Computed values

compound & symmetry & system & functional & remark & result \\
\hline
(100)-oriented tetragonal Y$_{2}$MnAsO$_{8}$ surface & I$\bar{4}$m2 & 10.6 Å film & PBEsol & - & magnetic moment 0.17 μB/atom \\
rhombohedral In$_{3}$Ga$_{4}$P$_{4}$As$_{3}$ & R3m & neutral gallium-site vacancy (V$_{Ga}$) (next to 1 As and 3 P), 42-atom cell & PBEsol & doubtful: the moment doesn't fit the electron count, so bands are partly filled on this k-mesh & theoretical E$_{LUMO}$ − E$_{HOMO}$ 0.000 eV \\
orthorhombic InAl$_{5}$P$_{6}$ & C222 & neutral interstitial indium (In$_{i}$), 24-atom cell & r2SCAN & - & maximum host-atom displacement Δr$_{max}$ 1.564 Å \\
cubic CrAg$_{7}$ & Fm$\bar{3}$m & neutral silver-site vacancy (V$_{Ag}$) (next to 12 Ag), 32-atom cell & r2SCAN+rVV10 & - & mean density of states in a window of roughly ±0.4 eV centred on E$_{F}$ 0.286 states/eV per atom; spin polarization near the Fermi level -5.49 %; total spin magnetic moment of the cell 18.42 μB; max. atomic spin moment m$_{s}$ 4.182 μB \\